Calculated properties

According to HSE06, Sn2GeSi [Fmm2] (remark: doubtful: it includes the strain energy of another functional's geometry) has a formation energy of 0.21 eV/atom. At the PBEsol level, MoV2B6 [P6/mmm] shows a formation energy of -0.64 eV/atom. According to r2SCAN, SrGa6 [P4/mmm] has a formation energy of -0.30 eV/atom. According to rSCAN, LaNi2Si [R-3m] (remark: doubtful: it includes the strain energy of another functional's geometry) has a formation energy of -0.65 eV/atom. According to r2SCAN-L, FeCoSi4 [I422] (remark: doubtful: it includes the strain energy of another functional's geometry) has a formation energy of -0.10 eV/atom. According to PET-OMAD-S (machine-learned potential), In5NP3As [Imm2] has a formation energy of -0.08 eV/atom. According to r2SCAN, Ag2HgSnS2Te2 [C2] has a formation energy of -0.24 eV/atom. According to AM05, SrCaRh2Zn [Imm2] has a formation energy of -0.32 eV/atom. According to HSE06, WAu3 [P4/nmm] has a formation energy of 0.24 eV/atom. At the LDA level, ScIn2AlO6 [C2/m] (remark: doubtful: it includes the strain energy of another functional's geometry) shows a formation energy of -2.67 eV/atom. According to LDA, Zr2AlN [R3m] (remark: doubtful: it includes the strain energy of another functional's geometry) has a formation energy of -1.30 eV/atom. At the LDA level, Hf2Zr2VMoNi2 [I4mm] (remark: doubtful: it includes the strain energy of another functional's geometry) shows a formation energy of -0.16 eV/atom. According to r2SCAN, Ta3Mo2Rh [P4/mmm] has a formation energy of -0.31 eV/atom. At the r2SCAN level, HfZrSiP [R3m] shows a formation energy of -0.98 eV/atom. At the HSE06 level, HfMnGa [I4mm] shows a formation energy of 0.31 eV/atom. According to GAM, SnGeO4 [I41md] (remark: doubtful: it includes the strain energy of another functional's geometry) has a formation energy of -1.43 eV/atom.